Computed values

Formula, Space group, System, Theory, Remark, Voronoi spin population of the atom [electrons]
diamond cubic Si, Fd-3m, "Fe on Si's site, charge -1, spin 5/2, about Td symmetry, nucleus: Si with 4 Si at 2.35 to 2.36 Å, 7.7 Å from the atom with the most spin, mean of 12 alike", PBEsol on HSE06 geometries, not a gapped ground state in this method, 0.010